r2SCAN-D4//PBE0-D3(BJ) predicts that the gas-phase reaction Mg(OSiMe3)2 → Mg(OSiMe3) + OSiMe3 (remark: not checked against measurements) has a bond dissociation enthalpy at 298 K of 451.8 kJ mol⁻¹. ωB97M-V//PBE0-D3(BJ) gives the gas-phase reaction Ir(hfac)(cod) → Ir(cod) + hfac (cod: 1,5-cyclooctadiene, hfac: hexafluoroacetylacetonato) (remark: not checked against measurements) a bond dissociation enthalpy at 298 K of 521.8 kJ mol⁻¹, a reaction Gibbs free energy at 298 K and 1 bar of 452 kJ mol⁻¹, a reaction Gibbs free energy at 500 K and 1 bar of 402 kJ mol⁻¹ and a reaction Gibbs free energy at 700 K and 1 bar of 352 kJ mol⁻¹. ωB97M(2)//PBE0-D3(BJ) gives the gas-phase reaction SiHCl3 → SiHCl2 + Cl a bond dissociation enthalpy at 298 K of 463.4 kJ mol⁻¹. PBE0-D3(BJ) gives the gas-phase reaction BCl2(NHtBu) → BCl2 + NHtBu (remark: not checked against measurements) a bond dissociation enthalpy at 298 K of 526.1 kJ mol⁻¹ and an entropy of reaction at 298 K and 1 bar of 198 J/(mol K). r2SCAN-D4//PBE0-D3(BJ) predicts that the gas-phase reaction Co(allyl)(CO)3 → Co(allyl)(CO)2 + CO (remark: this method missed its lab check) has a bond dissociation enthalpy at 298 K of 132.4 kJ mol⁻¹. PBE0-D3(BJ) gives the gas-phase reaction SiH2I2 → SiHI2 + H a bond dissociation enthalpy at 298 K of 342.2 kJ mol⁻¹ and an entropy of reaction at 298 K and 1 bar of 124 J/(mol K). PBE0-D3(BJ) gives the gas-phase reaction GaMe2(NHtBu) → GaMe2 + NHtBu (remark: not checked against measurements) a bond dissociation enthalpy at 298 K of 347.0 kJ mol⁻¹ and an entropy of reaction at 298 K and 1 bar of 192 J/(mol K). ωB97M(2)//PBE0-D3(BJ) gives the gas-phase reaction Zr(NMe2)3(Me-amd) → Zr(NMe2)3 + Me-amd (Me-amd: N,N'-dimethylacetamidinato) (remark: not checked against measurements) a bond dissociation enthalpy at 298 K of 452.6 kJ mol⁻¹. CCSD(T)//PBE0-D3(BJ) gives the gas-phase reaction InH(NMe2)2 → In(NMe2)2 + H (remark: not checked against measurements; the program warned about an electronic state) a bond dissociation enthalpy at 298 K of 293.7 kJ mol⁻¹. CCSD(T)//PBE0-D3(BJ) gives the gas-phase reaction Zr(NCO)(OMe)3 → Zr(OMe)3 + NCO (remark: not checked against measurements) a bond dissociation enthalpy at 298 K of 505.6 kJ mol⁻¹. ωB97M-V//PBE0-D3(BJ) predicts that the gas-phase reaction TaCl4(NMe2) → TaCl3(NMe2) + Cl has a bond dissociation enthalpy at 298 K of 359.4 kJ mol⁻¹, a reaction Gibbs free energy at 298 K and 1 bar of 318 kJ mol⁻¹, a reaction Gibbs free energy at 500 K and 1 bar of 290 kJ mol⁻¹ and a reaction Gibbs free energy at 700 K and 1 bar of 263 kJ mol⁻¹. ωB97M-V//PBE0-D3(BJ) predicts that the gas-phase reaction Zr(iPr)Cl3 → ZrCl3 + iPr (remark: not checked against measurements) has a bond dissociation enthalpy at 298 K of 258.4 kJ mol⁻¹, a reaction Gibbs free energy at 298 K and 1 bar of 206 kJ mol⁻¹, a reaction Gibbs free energy at 500 K and 1 bar of 170 kJ mol⁻¹ and a reaction Gibbs free energy at 700 K and 1 bar of 134 kJ mol⁻¹. CCSD(T)//PBE0-D3(BJ) predicts that the gas-phase reaction BMe3(NHMe2) → BMe3 + HNMe2 has a bond dissociation enthalpy at 298 K of 85.5 kJ mol⁻¹. CCSD(T)//PBE0-D3(BJ) gives the gas-phase reaction LaMeCl2 → LaCl2 + Me (remark: not checked against measurements) a bond dissociation enthalpy at 298 K of 269.0 kJ mol⁻¹. ωB97M(2)//PBE0-D3(BJ) gives the gas-phase reaction CoCp(CO)(CNMe) → CoCp(CO) + CNMe (CNMe: methyl isocyanide) (remark: this method missed its lab check; far from the other functionals) a bond dissociation enthalpy at 298 K of 296.7 kJ mol⁻¹. ωB97M(2)//PBE0-D3(BJ) predicts that the gas-phase reaction GaF3(NH3) → GaF3 + NH3 (remark: this method missed its lab check) has a bond dissociation enthalpy at 298 K of 151.8 kJ mol⁻¹.